DFT (r2SCAN) predicts that LiAl₄InS₄Se₄ (P4̄2m) has a formation energy referenced to the P4̄2m phases of LiIn₅S₄Se₄ and LiAl₅S₄Se₄ of -9.124 meV/atom.

SCAN+rVV10 gives LiAl2In3S4Se4 (P-4) (remark: doubtful: it includes the strain energy of another functional's geometry) a formation energy referenced to the P4̄2m phases of LiIn₅S₄Se₄ and LiAl₅S₄Se₄ of -11.04 meV/atom.